First-principles data

rev-vdW-DF2 run on amorphous SiO2 with 4.1 OH per nm², band of the antisymmetric C-H stretch of CH3 bonded to Si (6 modes per cell) at the reacting site after the step O-H* + SiMe3Cl → O-SiMe3* + HCl, 1.5 nm² cell (remark: not checked against measurements; one small patch, and a learned potential made the glass; the product may have lower forms) finished: infrared intensity (per cell, field normal to the surface) = 11 km/mol
PBEsol run on otherwise H-passivated (110) surface of Si, band of the Si-Cl stretch of Cl bonded to Si (mixed with the motion of the slab's own bonds; one mode per cell) at the reacting site before the step Cl* + H* → HCl(g) (at two bonded surface atoms (Si-Cl and Ge-H)), simulation cell of 1.3 nm² (remark: not checked against measurements) finished: infrared intensity (per cell, field normal to the surface) = 13 km/mol
PBEsol run on β-Si3N4(0001) covered with NH2 (6.0 nm⁻²) and NH (6.0 nm⁻²), band of the rock of CH3 bonded to N (mixed with the antisymmetric deformation of CH3 bonded to N; the highest in wavenumber of 4 such; one mode per cell) at the reacting site after the step N-H* + SiMe3(NMe2) → N-SiMe2(NMe2)* + CH4, simulation cell of 1.5 nm² (remark: not checked against measurements; the product may have lower forms; rough, from few k-points) finished: infrared intensity (per cell, summed over both in-plane directions) = 53 km/mol